compound  space group  system  functional  electron affinity χ [eV]
Rb₂TeCl₂Br₄  #87  (101) face, 18.3 Å thin film  DFT-HSE06  3.5